{"formula": "BaTeSe3 (001)", "sg": "Pnma, #62", "case": "top layer Se, then Ba", "xc": "r²SCAN+rVV10", "surface energy [J m-2]": 0.41}